DFT-HSE06 run on alpha-GaN, interstitial Ni, charge +1, spin 1/2, about Cs symmetry, nucleus: Ga with 4 N at 1.90 to 2.04 Å and 1 Ni at 2.38 Å, 2.38 Å from the atom with the most spin (remark: the sign means little, as η is near 1) finished: ⁶⁹Ga quadrupole coupling constant = 28.3 MHz, asymmetry parameter η = 0.98
r2SCAN on HSE06 geometries run on InGaZnO4 (P2/m), Mn on Ga's site, Ga and Zn ordered in rows, charge 0, spin 2, about Cs symmetry, nucleus: Ga with 5 O at 1.90 to 2.08 Å, 3.03 Å from the atom with the most spin finished: ⁶⁹Ga quadrupole coupling constant = 9.68 MHz, spin density integrated over the atom's Voronoi cell = 0.005 electrons
DFT-HSE06 run on beta-Ga2O3 (No. 12), N-on-O substitution, charge +2, spin 1/2, on the O site with 3 Ga at a mean 1.91 Å, about C1 symmetry, nucleus: Ga with 4 O at 1.79 to 1.96 Å, 2.8 Å from the atom with the most spin finished: ⁶⁹Ga quadrupole coupling constant = 46.0 MHz, asymmetry parameter η = 0.18, spin density integrated over the atom's Voronoi cell = 0.000 electrons, s-projected spin magnetization within the atom's PAW sphere = -0.001 electrons, local p-channel spin population (PAW-sphere projection) = -0.002 electrons, d contribution to the site's PAW-sphere spin magnetisation = 0.001 electrons
PBEsol on HSE06 geometries run on rutile SnO2, Ga-on-Sn substitution, charge +1, spin 1, about C2v symmetry, nucleus: Ga with 6 O at 1.90 to 2.21 Å, part of the defect, 2.21 Å from the atom with the most spin (remark: not a gapped ground state in this method) finished: ⁶⁹Ga quadrupole coupling constant = 21.2 MHz, spin density integrated over the atom's Voronoi cell = -0.010 electrons